DFT results

* Sn3PtS8 (space group P-3m1): rVV10 formation energy per atom -0.48 eV per atom
* NbHfN₂ (space group #187): DFT-PBE formation energy per atom -1.39 eV per atom